compound	system	functional	remark	result
the gas-phase dissociative ionization e⁻ + CuBr2 → CuBr⁺ + Br + 2 e⁻	-	CCSD(T)//ωB97X-D3(BJ)	not checked against measurements	reaction threshold energy from thermochemistry at 0 K 11.54 eV
hydroxylated alpha-phase Al2O3 (0001) with 15.3 × 10¹⁴ bridging OH groups per cm²	C atom (in C5HF6O2, which has no bond to the surface; bonded to O and 2 C; one of 2 alike) of reacted hexafluoroacetylacetone (enol) (split into C5HF6O2 (with no bond to the surface) and H (on O)), coverage 0.73 per nm²	r²SCAN on r²SCAN+rVV10 geometries	other products may be lower; less sure, as electrons probably drifted into a level that the hole pulls down	Bader charge on core-ionised C, counting the hole's positive charge -0.23 e; Bader electrons gained by the adsorbate upon core-hole creation (overestimates the charge transfer) 0.15
product complex for the gas-phase ligand-exchange reaction Nb(CH3)3Cl2 + AlCl3 → Nb(CH3)2Cl3 + Al(CH3)Cl2	singlet	ωB97X-D3(BJ)	-	S − ΣS(free reactants) at 298 K, 1 bar -161.4 J/(mol K); length of the extra niobium-chlorine bond connecting the two reaction partners 2.58 Å; bond order (Mayer) of the additional Nb···Cl bonding interaction between the reactants 0.55; length of the extra chlorine-aluminum bond connecting the two reaction partners 2.24 Å; bond order (Mayer) of the additional Cl···Al bonding interaction between the reactants 0.68; Hirshfeld charge of the first reactant fragment 0.10 e
amorphous Si3N4 film surface with NH2 and NH site densities of 4.3 and 4.3 nm⁻², respectively	reaction [CHO2]* + MoO2Cl2 → Cl* + [CHO2]MoO2Cl at a full inhibitor layer of HCOOH (bound by HCOOH + NH2* → CHO2* + NH3; 4.3 per nm²), less one molecule per cell,, 1.16 nm² cell	optB88-vdW//r²SCAN+rVV10	not checked against measurements; its edge-sharing tetrahedra may be unusually reactive; one patch of a glass that a learned potential made; the slab has a lower form	ΔEr for forming the adsorbed products from the non-interacting reactants -0.17 eV
B2H6 on β-Ga2O3(010) with a fluorinated surface of 2.9 terminal and 8.7 bridging F per nm²	coverage 0.73 per nm², intact	rev-vdW-DF2//r²SCAN+rVV10	not checked against measurements; the surface is metastable, as it has a lower form	E_ads (negative for stable adsorption) -0.54 eV
bond scission of adsorbed N2O that gives NO* and N* on iridium (111)	-	rev-vdW-DF2	not checked against measurements	energy change of the surface reaction, each species adsorbed on its own -1.36 eV
the reaction C2H6* → C2H5* + H* on Pt(111)	-	optB88-vdW//rev-vdW-DF2	not checked against measurements	energy change of the surface reaction, each species adsorbed on its own -0.10 eV
clean Mo(110) vs. amorphous SiO2 with 4.1 OH/nm²	initial uptake of MoOF4 after the inhibitor bis(dimethylamino)dimethylsilane (100 Pa; a layer with a one-molecule gap in each cell wherever it stays), precursor at 10 Pa	transition-state theory on r²SCAN+rVV10 (no better than guessing on published processes)	this method missed its lab check on sticking probabilities; first steps on ideal surfaces, not a film's selectivity; one patch of a glass that a learned potential made; the slab has a lower form; this approach missed its lab check on selectivity; uptake on Mo(110) is rough	log10 of the relative uptake rate on Mo(110) versus SiO2 at 250 °C 4.6
SiH3OC(CH3)(CHC(CH3)(O)) adsorbed on Si-terminated MnP-type RhSi(011) (axes b < a < c)	-	r²SCAN+rVV10//rev-vdW-DF2	the same calculation in rev-vdW-DF2 missed its lab check on binding energies; a lower, chelated state may have been missed	adsorption free energy in the harmonic approximation at 200 °C and 10 Pa -0.66 eV; adsorption free energy in the harmonic approximation at 300 °C and 10 Pa -0.35 eV; adsorption free energy in the harmonic approximation at 400 °C and 10 Pa -0.05 eV
the gas-phase reaction VCl3(NH2) → VCl3 + NH2	-	a collision-limit estimate on r²SCAN-D4//PBE0-D3(BJ)	not checked against measurements	upper bound on log10(k∞/s⁻¹) at 200 °C -15.8; upper bound on log10(k∞/s⁻¹) at 300 °C -9.9; upper bound on log10(k∞/s⁻¹) at 400 °C -5.9
gas-phase reaction MoHCl3(PMe3)2 → MoCl2(PMe3)2 + HCl	-	ωB97M(2)//PBE0-D3(BJ)	not checked against measurements; the products need a change of spin	enthalpy of activation at 298 K (one step) 176.2 kJ mol⁻¹
H atom transfer from adsorbed SiH2Cl to the Si-terminated NiSi2(111) surface, leaving SiHCl*	-	harmonic transition-state theory on RPBE//rev-vdW-DF2	-	log10 of the rate constant of the forward reaction in s⁻¹ at 200 °C 4.5; log10 of the rate constant of the forward reaction in s⁻¹ at 300 °C 5.8; log10 of the rate constant of the forward reaction in s⁻¹ at 400 °C 6.8; log10 kb (s⁻¹ per site, unit coverages) at 300 °C 6.4
hydroxylated monoclinic HfO2(-111), with 2.3 terminal OH and 2.3 bridging OH per nm²	band of the O-H stretch of OH bonded to Hf (one mode per cell) at the reacting site before the step O-H* + MoO2Cl2 → O-MoO2Cl* + HCl, 1.3 nm² cell	r²SCAN+rVV10	-	avg. bond length (stretching bonds) 0.961 Å; bond-parallel Cartesian force constant k∥ between the two bonded atoms 49.7 eV/Å²
gas-phase dissociative electron attachment e⁻ + AsHPh → AsH⁻ + Ph	-	B2GP-PLYP-D3(BJ)//ωB97X-D3(BJ)	not checked against measurements	reaction threshold energy from thermochemistry at 0 K 2.10 eV
In2O3 (Ia-3) with Tl on 6.25% of the In sites (1.9×10²¹ cm⁻³)	periodic array of neutral dopants, site beside 6 O, at the undoped r2SCAN lattice, site symmetry 2	DFT-r2SCAN	not checked against measurements; another form is close in energy, and other methods may prefer it	average bond length around Tl 2.261 Å; minimum nearest-neighbour distance of Tl 2.193 Å; maximum Tl–ligand bond length 2.297 Å; off-centre displacement of thallium 0.01 Å; mean radius R1 of the replaced atom's first coordination shell in the dopant-free host 2.189 Å; mean lattice strain Δa/a on cell relaxation 0.276 %
H3O⁺-assisted Si–O bond cleavage by HF in the low-k organosilicate cluster model Si(CH3)(OH)2-OSiH3 in aqueous solution	3 further explicit waters, etchant at 1 mol/L, its parts already together, associative path	ωB97M-V/C-PCM//B3LYP-D4	this method missed its lab check	effective activation Gibbs energy at 25 °C (maximum rise above the lowest preceding minimum, reactants included) 60.5 kJ mol⁻¹; common logarithm of the transition-state theory (TST) rate per bond per second with 1 molar pre-associated etchant at 25 °C 2.2
isolated neutral Kr–Rh diatomic system	lowest electronic state found, relative to the separate atoms	scalar-relativistic CCSD(T)	not checked against measurements; less sure, as one determinant describes the pair poorly	interaction potential at an internuclear distance of 2.6 Å 0.053 eV
isolated neutral Rb–Ba diatomic system	lowest electronic state found, relative to the separate atoms	scalar-relativistic MP2	not checked against measurements	interaction potential at an internuclear distance of 1 Å 274.1 eV; interaction potential at an internuclear distance of 1.1 Å 192.4 eV; interaction potential at an internuclear distance of 1.2 Å 137.1 eV; interaction potential at an internuclear distance of 1.3 Å 98.20 eV; interaction potential at an internuclear distance of 1.4 Å 71.04 eV; interaction potential at an internuclear distance of 1.5 Å 51.81 eV
gaseous Te(iPr)F⁻	doublet, anion of: fluoro(isopropyl)tellurium	ωB97X-D3(BJ)	-	zero-point energy EZP 2.574 eV
SiO2 on a Si(001) substrate	Si dangling bond (backed by three Si, a model of the Pb1 centre) near the interface, 0.6 Å into the Si from interface 2, total charge +1, reaction: Si-H → bare Si + H in a nearby bond	DFT-r2SCAN	one path at one site in one model; the same calculation in HSE06 missed its lab check	energy of the transition state relative to the neutral passivated site alone and a hole at the valence edge of Si 2.51 eV; energy of the final state relative to the neutral passivated site alone and a hole at the valence edge of Si 1.87 eV
gas-phase DEA reaction SeO2Br2 + e⁻ → SeOBr2⁻ + O	-	CCSD(T)//ωB97X-D3(BJ)	not checked against measurements	reaction threshold energy from thermochemistry at 0 K -0.54 eV
monoclinic P21/c HfO2 with 18.8% cation-site Cr doping and 4.69% of O sites vacant for charge compensation	stress-free, one quasi-random Hf26Cr6O61 cell	DFT (LDA)	not checked against measurements	smallest pseudocubic lattice constant 5.021 Å; second-longest pseudocubic lattice parameter 5.077 Å; longest pseudocubic axis 5.189 Å
amorphous 2:1:1 indium-gallium-zinc oxide	O atom (bonded to 2 In and 2 Zn; 2.64 Å from the defect) at an O vacancy holding one H (charge +1; as H on metal; the missing O was bonded to 2 In, 1 Ga and 1 Zn; nearest metals In at 2.1 Å, Zn at 2.2 Å, In at 2.2 Å, Ga at 2.5 Å and Zn at 3.0 Å)	DFT-r2SCAN	such values missed their lab check; a learned potential made the glass	¹⁷O quadrupole coupling constant (C_Q) -1.33 MHz; electric-field-gradient (EFG) asymmetry η 0.89
a-InGaZnO4	O atom (bonded to 3 In at 2.05 to 2.13 Å), defect-free, quenched sample 6	HSE06 on r²SCAN geometries	such values missed their lab check; a learned potential made the glass	¹⁷O quadrupole coupling constant (C_Q) 4.73 MHz
amorphous Al2O3 layer contacted on both sides by Pt(111)	Pt atom (bonded to 9 Pt at 2.70 to 2.92 Å; in the electrode's outer plane) in a stack	DFT-r2SCAN	one small model of the interface	platinum net charge from Bader partitioning of the ground-state density 0.00 e
the gas-phase dissociation InH2(iPr) → InH(iPr) + H	-	PBE0-D3(BJ)//ωB97X-D3(BJ)	not checked against measurements	BDE(0 K) 2.82 eV
gaseous [V(OiPr)4]2	-	PBE0-D3(BJ)	a ground state's spin is unsure	min. d(V-O) (central atom–ligand) 1.763 Å; longest V–O distance from central atom to ligand 2.123 Å; IAO net atomic charge on the central vanadium atom 1.51 e; central-atom V charge from Bader charge analysis 2.20 e; separation of the two central atoms 3.181 Å
gas-phase reaction BiF3 + NH3 → BiF2(NH2) + HF	-	transition-state theory on CCSD(T)//PBE0-D3(BJ)	not checked against measurements; the saddle lies below the separated products; the barrier from the reactants' complex may be much higher	common logarithm of the pseudo-unimolecular rate constant in s⁻¹ at 200 °C with the co-reactant at 100 Pa 1.8; common logarithm of the pseudo-unimolecular rate constant in s⁻¹ at 300 °C with the co-reactant at 100 Pa 2.0; common logarithm of the pseudo-unimolecular rate constant in s⁻¹ at 400 °C with the co-reactant at 100 Pa 2.2
S-segregated Cu(111)/Ti(0001) coincidence interface	one solute atom per 0.66 nm², matched at 4:3 surface cells, rotated by 30°, Ti strained by -0.6% and -0.6%	DFT-PBEsol	the same calculation in r2SCAN missed its lab check; an idealized interface, with no sites tried inside the Ti; the conductor would break within itself first	change in ideal work of separation per segregant atom, Rice-Wang thermodynamic model, segregant on the Cu fracture surface (negative if embrittling) -0.78 eV
bare Mo(110) slab	O atom (in C10H14CuO4; bonded to C, and to 2 Mo of the surface; O-C 1.32 Å, O-surface Mo 2.17 to 2.22 Å) of the adsorbed product of the step Cu(acac)2 → Cu(acac)* + acac*, coverage 0.89 per nm²	r²SCAN ΔSCF on r²SCAN+rVV10 geometries	its lab check passed, but had no case like this; the product may have lower forms	O 1s BE (vs. EF, one-point calibration to experiment) 532.19 eV
the gas-phase dissociative electron attachment e⁻ + WFCl4 → WCl4 + F⁻	-	B2GP-PLYP-D3(BJ)//ωB97X-D3(BJ)	not checked against measurements	reaction threshold energy from thermochemistry at 0 K 0.99 eV
isolated neutral Te–Pb diatomic system	lowest electronic state found, head-on collision, by centre-of-mass energy	scalar-relativistic CCSD(T)	not checked against measurements; lacks spin-orbit coupling, which matters here	internuclear separation at closest approach for E = 1 eV 2.040 Å; internuclear separation at closest approach for E = 3 eV 1.967 Å; internuclear separation at closest approach for E = 10 eV 1.807 Å; internuclear separation at closest approach for E = 30 eV 1.585 Å; internuclear separation at closest approach for E = 100 eV 1.302 Å